Computed values

MgCdC3 (space group P2/c), 2 + 2 superlattice / DFT (r2SCAN) / mean distance from Mg to its 6 nearest neighbours: 2.449 Å / mean distance from Cd to its 6 nearest neighbours: 2.520 Å
wolframite-type MgMoO4 (space group P2/c) / DFT (r2SCAN) / mean distance from Mg to its 6 nearest neighbours: 2.091 Å